Simulation summary

Q: What does WC give for CuInS2 in R3m?
A: The energy per atom referenced to the I-42d structure is 68.85 meV/atom.

Task: estimate the HSE06 result for CuInTe2 in R3m (remark: doubtful: it includes the strain energy of another functional's geometry).
Answer: energy per atom referenced to the I-42d structure 53.61 meV/atom

Q: What does MS2 give for AgAlSe2 in P4_2/m (remark: doubtful: it includes the strain energy of another functional's geometry)?
A: The energy per atom referenced to the I-42d structure is 59.52 meV/atom.